First-principles data

compound & space group & system & method & remark & result \\
\hline
AgCu7 & Cmmm & neutral C interstitial, 32-atom cell, Cu-rich & r2SCAN meta-GGA & - & formation energy 2.24 eV \\
intermetallic Sc$_{4}$SnBi & Imma, #74 & - & MACE-MPA-0 (machine-learned potential) & - & transverse speed of sound in a polycrystal 2.357 km/s; elastic Debye temperature 268.9 K \\
Cs$_{2}$AsF$_{5}$ & I4mm, #107 & (100) face, 9.9-Å-thick slab & r2SCAN meta-GGA & - & electron affinity 1.24 eV \\
Pb6S5Se & P-3m1 & N substituting for S (site 2 of 3), 1 in 15 & DFT (PBEsol) & doubtful & net spin moment of the cell 0.392 μB; largest spin moment on one atom 0.040 μB \\
GeSi2C2Sn & Pmm2 & N substituting for C (next to 4 Si), 1 in 8 & HSE06 hybrid DFT & doubtful: it includes the strain energy of another functional's geometry & substitution energy -0.29 eV \\
hafnium germanide (Hf$_{3}$Ge$_{2}$) & P4/mbm, #127 & ruthenium incorporated on the hafnium sublattice (RuHf) (6-fold site), 1 of 18 replaced & OFR2 & - & density of states within about 0.4 eV of the Fermi level 0.609 states/eV per atom \\
MgGaSnN3 & Cc, monoclinic & neutral gallium vacancy defect (Vac_{Ga}), relative to the pure elements, supercell of 36 atoms & r²SCAN+rVV10 & doubtful: it includes the strain energy of another functional's geometry & formation energy 7.74 eV \\
BaSr & P63/mmc & neutral Sr-on-Ba antisite, 36-atom cell & r2SCAN meta-GGA & - & mean outward shift of the defect site's first shell of neighbours -0.025 Å; largest shift of a host atom 0.030 Å \\
L12 Pt$_{3}$Ag & Pm-3m, #221 & gold incorporated on the platinum sublattice (AuPt), 1 of 24 replaced & HSE06 hybrid DFT & - & density of states within about 0.4 eV of the Fermi level 0.628 states/eV per atom \\
Sc$_{4}$SnC$_{2}$Se & P-6m2, #187 & (11-20) face, 6.8-Å-thick slab & DFT (PBEsol) & - & work function 2.96 eV \\
calcium zinc germanide (Ca$_{3}$Zn$_{2}$Ge$_{4}$) & C2/m, #12 & - & DFT (PBEsol) & - & density of states within about 0.2 eV of the Fermi level 0.208 states/eV per atom \\
MgTl$_{2}$SiTe$_{2}$Se$_{2}$ & C2, #5 & - & r2SCAN meta-GGA & - & bulk modulus 21 GPa \\
Li$_{2}$SO$_{4}$ & Cmcm, #63 & - & HISS & - & theoretical widest gap near the Fermi level 9.438 eV; theoretical gap between filled and empty levels 9.438 eV \\
scandium hafnium zirconium nitride (Sc$_{2}$HfZr$_{5}$N$_{8}$) & I4/mmm, #139 & - & N12 & - & formation energy -1.73 eV per atom \\
Ca3Ni8In & R3m & neutral Ni vacancy (site 3 of 4), 36-atom cell & r2SCAN meta-GGA & - & density of states within about 0.4 eV of the Fermi level 0.822 states/eV per atom \\
BaMg2P2 & I4/mmm & Te substituting for P, 1 in 18 & r2SCAN meta-GGA & doubtful & substitution energy 0.39 eV \\
GaAl$_{4}$B$_{3}$P$_{8}$ & Cm, #8 & neutral phosphorus vacancy (VP) (site 5 of 6), 32-atom supercell & HSE06 hybrid DFT & doubtful: the run may have ended in a false, metastable or unconverged electronic or spin state & theoretical widest gap near the Fermi level 0.604 eV; theoretical gap between filled and empty levels 0.000 eV; net spin moment of the cell 0.000 μB; largest spin moment on one atom 0.000 μB \\
intermetallic MnPd$_{6}$Bi & P4/mmm, #123 & nickel incorporated on the palladium sublattice (NiPd) (next to 2 Bi, 2 Mn and 8 Pd), 1 of 24 replaced & HSE06 hybrid DFT & doubtful: it includes the strain energy of another functional's geometry & substitution energy 0.12 eV \\
scandium hafnium nitride (Sc$_{5}$Hf$_{3}$N$_{8}$) & R-3m, #166 & fluorine incorporated on the nitrogen sublattice (FN) (next to 2 Hf and 4 Sc), 1 of 16 replaced & HSE06 hybrid DFT & - & density of states within about 0.4 eV of the Fermi level 0.200 states/eV per atom \\
thallium copper bismuth chloride (TlCuBiCl$_{6}$) & C2, #5 & - & r²SCAN+rVV10 & - & mean electron effective mass 2.41 electron masses \\
magnesium tin zinc oxide (Mg$_{3}$Sn$_{2}$ZnO$_{6}$) & Pm, #6 & - & RS-DDH & - & theoretical widest gap near the Fermi level 3.310 eV; theoretical gap between filled and empty levels 3.310 eV \\
Ga$_{2}$Al$_{3}$As$_{2}$Sb$_{3}$ & R3m, #160 & - & DFT (PBEsol) & without LO-TO splitting & highest zone-center phonon frequency 356 cm⁻¹ \\
lithium niobium iron oxide (Li$_{4}$NbFe$_{3}$O$_{12}$) & P2, #3 & neutral iron-on-lithium antisite defect (FeLi) (site 4 of 4), 40-atom supercell & DFT (PBEsol) & not the ground state & net spin moment of the cell 17 μB; largest spin moment on one atom 1.956 μB \\
lithium chloride (LiCl$_{2}$) & P-1, #2 & sodium incorporated on the lithium sublattice (NaLi), 1 of 8 replaced & HSE06 hybrid DFT & doubtful: it relaxed to a cell whose proportions differ from the given one's by over 8% & theoretical widest gap near the Fermi level 4.190 eV; theoretical gap between filled and empty levels 4.190 eV \\